First-principles data

Formula & Case & Theory & Remark & IE_v [eV] & Adiabatic ionization energy (AIE) [eV] & Vertical first electron affinity [eV] & Adiabatic electron affinity EA_ad [eV] & Vertical photodetachment energy of the anion [eV] \\
\hline
gaseous InBr3(py) & name: tribromo(pyridine)indium & r²SCAN-D4//ωB97X-D3(BJ) & not checked against measurements & 9.13 & 8.85 & 0.94 & 1.45 & 1.75 \\